Calculated properties

SOGGA predicts that F6SrTi [R-3m] (ε_biax = -0.75% in the (0001) plane) has a volume of 13 Å^3/atom.
PET-OMat-S (machine-learned potential) predicts that half-Heusler ZrIrAs [F-43m] has a volume of 20 Å^3/atom.
DFT-r2SCAN gives NaSrAlH6 [F-43m] a volume of 11 Å^3/atom.
DFT-r2SCAN predicts that Hf2InMo [P4/mmm] has a volume of 20 Å^3/atom.
DFT (LDA) gives FeIrTaZn [F-43m] a volume of 13 Å^3/atom.
DFT-PBEsol gives Pb5STe4 [C2/m] a volume of 32 Å^3/atom.
DFT-r2SCAN predicts that AlN2Sc [Pmmn] has a volume of 10 Å^3/atom.
MACE-MPA-0 (machine-learned potential) predicts that Al2PSb [Pmc2_1] has a volume of 25 Å^3/atom.
DFT-r2SCAN predicts that BaO6WZr [P312] has a volume of 16 Å^3/atom.
PET-MAD-S 1.6 (machine-learned potential) predicts that CuGa2Ru [P4/mmm] has a volume of 13 Å^3/atom.
PET-OMat-S (machine-learned potential) gives CdHfZn [I4mm] a volume of 19 Å^3/atom.
r2SCANh predicts that NbRbSe4Tl2 [I-42m] (under 2 GPa) has a volume of 30 Å^3/atom.
r2SCAN+D3(BJ) gives Ga5InN6 [P31m] a volume of 12 Å^3/atom.
HSE06+D3(BJ) gives S6Sn3Te2Ti [P3m1] a volume of 23 Å^3/atom.
PET-OMAD-S (machine-learned potential) gives InZn [Fd-3m] a volume of 21 Å^3/atom.
DFT-PBEsol predicts that K3O9PTa2 [P-3m1] has a volume of 11 Å^3/atom.
r2SCAN+SOC gives Cu4PtRh [P4/mmm] a volume of 13 Å^3/atom.
DFT-r2SCAN predicts that SiZn2 [Fm-3m] has a volume of 17 Å^3/atom.
DFT-HSE06 predicts that TaSi4C5 [Cm] has a volume of 11 Å^3/atom.
SevenNet-0 (machine-learned potential) gives KLaTi2O6 [C2/m] a volume of 17 Å^3/atom.
SevenNet-0 (machine-learned potential) predicts that Cu2MnSeSnTe3 [Cm] has a volume of 28 Å^3/atom.
DFT-HSE06 predicts that KBiTi2O6 [P4mm] (remark: doubtful: it relaxed to a cell whose proportions differ from the given one's by over 8%) has a volume of 13 Å^3/atom.
DFT-HSE06 predicts that Ga2MgSrZn [I-4m2] (ε_biax = +0.75% in the (110) plane) has a volume of 23 Å^3/atom.
optB88-vdW predicts that TaRh2B4 [Immm] has a volume of 10 Å^3/atom.
optB88-vdW predicts that NbSb [P2_13] has a volume of 21 Å^3/atom.
DFT-r2SCAN predicts that Al3NAs2 [I-4m2] (-0.75% uniaxial strain along [110]) has a volume of 18 Å^3/atom.
PET-MAD-S 1.6 (machine-learned potential) predicts that As2LaMg2 [C2/m] has a volume of 24 Å^3/atom.
AM05 gives CdGeS4Tl2 [I-42m] a volume of 25 Å^3/atom.
DFT-HSE06 predicts that LiTe2V [P6_3/mmc] has a volume of 21 Å^3/atom.
DFT-r2SCAN predicts that Cs4PbSb4Sn3 [P3m1] (ε_biax = -1.6% in the (10-10) plane) has a volume of 41 Å^3/atom.
DFT-PBEsol gives V4Pd [Fmmm] a volume of 13 Å^3/atom.
DFT-PBEsol predicts that AgMg2Sc [P4mm] has a volume of 20 Å^3/atom.